Simulation summary

- hydrogen-terminated silicon (110) with one Si-H bond per top-layer atom, etch step (*Si)(*SiH)2SiF + F2(g) → (*SiH)2SiF2 + *SiF (F2 breaking the Si-Si back bond), 1.25 nm² cell: r2SCAN+rVV10 (remark: its k-points omit Γ, so the gap may be too wide) pre-reaction highest occupied energy level of the slab with respect to vacuum -5.45 eV, lowest unoccupied level of the slab relative to the vacuum level before reaction -3.37 eV, highest occupied energy level of the slab relative to vacuum after the reaction step and removal of any gaseous product -5.76 eV, E$_{LUMO}$ of the reacted slab (E$_{vac}$ = 0, any gas product removed) -3.68 eV
- α-cristobalite SiO2(101) with 4.9 single silanols per nm², reaction O-SiH(NMe2)2* + NH2 → O-Si(NMe2)2* + NH3 (hydrogen abstraction by a radical; following O-H* + SiH(NMe2)3 → O-SiH(NMe2)2* + HNMe2; the grafted Si is bonded to one O of the surface), 1.63 nm² cell: r2SCAN+rVV10 vacuum-aligned highest occupied eigenvalue of the initial slab -5.45 eV, slab LUMO energy relative to vacuum before the reaction step -1.02 eV, change in outward dipole moment per cell from the initial surface to the transition state 0.39 e Å
- β-Si$_{3}$N$_{4}$(0001) surface with 6.0 NH$_{2}$ groups and 6.0 NH groups per nm², etch step (*N)2(*NH)Si(CF3) + HCl(g) → (*N)2(*NH)SiCl + CHF3(g) (HCl replacing CF3), 1.50 nm² cell: r2SCAN+rVV10 highest occupied energy level of the slab relative to vacuum after the reaction step and removal of any gaseous product -4.51 eV, E$_{LUMO}$ of the reacted slab (E$_{vac}$ = 0, any gas product removed) -0.60 eV, dipole moment change Δμ$_{z}$ per cell (z pointing out of the surface, after minus before the step, any volatile product removed) 0.10 e Å